a-Al2O3 with an OH site density of 7.2 sites/nm², inhibitor layer of (tert-butyl)(dimethylamino)dimethylsilane (bound by SiMe2(tBu)(NMe2) + H* → SiC6H15* + C2H7N), A = 1.11 nm² per cell / r2SCAN+rVV10 (remark: this method missed its lab check on layers' densities and losses; one patch of a glass that a learned potential made; the slab has a lower form; this layer may not form) / saturation coverage (until sites run out or further molecules gain over 0.6 eV less than the first): 1.8 molecules per nm²
a-SiO2 with an OH site density of 4.1 sites/nm², inhibitor layer of butanoic acid (bound by nPrCOOH + OH* → C4H7O2* + H2O), A = 1.45 nm² per cell / HSE06-D3(BJ)//r2SCAN+rVV10 (remark: r2SCAN+rVV10 missed its lab check on layers' densities and losses; one patch of a glass that a learned potential made; the slab has a lower form) / saturation coverage (until sites run out or further molecules gain over 0.7 eV less than the first): 3.4 molecules per nm²
bare W(110), inhibitor layer of 1-hexyne (bound by BuCCH → C6H9* + ½ H2), 1.48 nm² cell / RPBE//r2SCAN+rVV10 (remark: r2SCAN+rVV10 missed its lab check on layers' densities and losses; the full layer's count is a toss-up) / saturation coverage (until sites run out or further molecules gain over 2.0 eV less than the first): 4.7 molecules per nm²
bare Mo(110) slab, inhibitor layer of CF3C2H4SH (bound by CF3C2H4SH → C3H4SF3* + ½ H2), A = 1.54 nm² per cell / rev-vdW-DF2//r2SCAN+rVV10 (remark: r2SCAN+rVV10 missed its lab check on layers' densities and losses; its electronic state is in doubt) / saturation coverage (until sites run out or further molecules gain over 1.8 eV less than the first): 5.9 molecules per nm²
a-HfO2 with an OH site density of 6.7 sites/nm², inhibitor layer of 1,2,4-triazole (bound by triazole + OH* → C2H2N3* + H2O), A = 1.19 nm² per cell / rev-vdW-DF2//r2SCAN+rVV10 (remark: r2SCAN+rVV10 missed its lab check on layers' densities and losses; one patch of a glass that a learned potential made) / saturation coverage (until sites run out or further molecules gain over 0.8 eV less than the first): 4.2 molecules per nm²
bare Ru(0001) slab, inhibitor layer of pyridine (bound by pyridine → pyridine*), A = 1.57 nm² per cell / r2SCAN+rVV10 (remark: this method missed its lab check on layers' densities and losses) / saturation coverage (until sites run out or further molecules gain over 1.1 eV less than the first): 2.5 molecules per nm²
bare Cu(111), inhibitor layer of p-toluidine (bound by toluidine → C7H8N* + ½ H2), 1.48 nm² cell / optB88-vdW//r2SCAN+rVV10 (remark: r2SCAN+rVV10 missed its lab check on layers' densities and losses) / saturation coverage (until sites run out or further molecules gain over 0.5 eV less than the first): 4.7 molecules per nm²
a-Si3N4 with an areal density of 4.3 per nm² for NH2 and 4.3 per nm² for NH, inhibitor layer of methanethiol (bound by MeSH + NH2* → CH3S* + NH3), A = 1.16 nm² per cell / r2SCAN+rVV10 (remark: this method missed its lab check on layers' densities and losses; one patch of a glass that a learned potential made; the slab has a lower form; this layer may not form) / saturation coverage (until sites run out or further molecules gain over 0.5 eV less than the first): 3.4 molecules per nm²